Computed values

1. a-La₀.₆Si₀.₄O₁.₇/GaN: dielectric-dependent PBE0 (remark: a learned potential made the glass) calculated forbidden gap width of the dielectric 6.510 eV
2. a-Ti₀.₈La₀.₂O₁.₉/4H-SiC: r2SCAN with hybrid band edges (remark: a learned potential made the glass) hole barrier height 1.97 eV
3. PbClF(001) (P4/nmm)/AcBr₃(10-11) (P6₃/m) interface: r2SCAN+rVV10 with HSE06 band edges VBO (PbClF relative to AcBr₃) -0.74 eV
4. I-42m Cu2CdGeSe4(001) on P63/mmc WSe2(0001): r2SCAN+rVV10 with HSE06 band edges VBO (Cu₂CdGeSe₄ relative to WSe₂) 0.21 eV, CBO (Cu₂CdGeSe₄ relative to WSe₂) -0.37 eV